Simulation summary

ZrCoGa2(101) (space group I4mm, No. 107)
functional: r2SCAN
surface energy σ: 1.87 J m-2

actinium(III) iodide (AcI3) (space group P2_1/m, No. 11), (100) surface
functional: r²SCAN+rVV10
surface energy σ: 0.19 J m-2

rhombohedral potassium metaniobate(10-11) (space group R3m, No. 160)
functional: r2SCAN
remark: may be polar
surface energy σ: 0.91 J m-2

KTiO2 (space group R-3m), (10-11) surface
functional: r2SCAN
surface energy σ: 0.62 J m-2

RuSiAsP (space group Pnma), (101) surface
functional: PBEsol
surface energy σ: 1.51 J m-2

Cs6KBi3F20(311) (space group Fmm2, No. 42)
functional: r²SCAN+rVV10
remark: may be polar
surface energy σ: 0.23 J m-2

CsNaBa2Hg2Se2S2F2(010) (space group C2/m, No. 12)
functional: r²SCAN+rVV10
remark: may be polar
surface energy σ: 0.83 J m-2

YNi2Si2 (space group I4/mmm), (104) surface, no spin
functional: r2SCAN
surface energy σ: 1.71 J m-2

Ga13Al14Ge2As27 (space group R3), (10-14) surface
functional: r2SCAN
remark: may be polar
surface energy σ: 1.04 J m-2

K3NaNi4Si4O14(10-10) (space group P312, No. 149)
functional: r²SCAN+U
surface energy σ: 0.71 J m-2

BaSnO3 (space group P63/mmc), (10-13) surface
functional: r2SCAN
remark: may be polar
surface energy σ: 1.47 J m-2

C15 ScCo2(331)
functional: r2SCAN
surface energy σ: 2.12 J m-2

NaBeN(11-21) (space group P6_3/mmc, No. 194)
functional: r2SCAN
surface energy σ: 0.85 J m-2

Ac2MgHfTe6(10-1) (space group P2_1/c, No. 14)
functional: r²SCAN+rVV10
surface energy σ: 0.58 J m-2

Ga2SiS2(0001) (space group R3m, No. 160)
functional: r²SCAN+D4
surface energy σ: 0.12 J m-2

Ti3VReNiO(112) (space group I4_1md, No. 109)
functional: r2SCAN
surface energy σ: 2.69 J m-2